Formula & Symmetry & System & Theory & Bulk modulus K [GPa] \\
\hline
Lu2ZnGe2 & Immm & on the lattice of Lu2ZnSi2 & MACE-MPA-0 (machine-learned potential) & 117 \\